[r2SCAN, against HSE06's band edges] ZnAlAsS (Pmn21), Cu on Zn's site: Cu acceptor ionization energy = 0.62 eV, trap depth of the deepest defect level, relative to the nearest band edge = 0.62 eV